Computed values

| Compound | Symmetry | Case | Theory | Result |
|---|---|---|---|---|
| GeS2SnTe2 | P3m1 | - | rVV10 | density of states N(E) averaged over approximately E_F ± 0.2 eV 0.526 states/eV per atom; Hill shear modulus 8.92 GPa; isotropic Young's modulus in the Voigt–Reuss–Hill (VRH) scheme 24.56 GPa; elastic stiffness constant C11 64.89 GPa; elastic stiffness constant C12 39.34 GPa; elastic stiffness constant C13 21.33 GPa |
| As2BiY3 | P-3m1 | - | OFR2 | density of states N(E) averaged over approximately E_F ± 0.2 eV 0.185 states/eV per atom |
| Ba2LaO6Zr | C2/m | at a pressure of 4 GPa | GGA-PBEsol | density of states N(E) averaged over approximately E_F ± 0.2 eV 0.868 states/eV per atom |
| AsCuZn | P6_3mc | - | GGA-PBEsol | density of states N(E) averaged over approximately E_F ± 0.2 eV 0.099 states/eV per atom |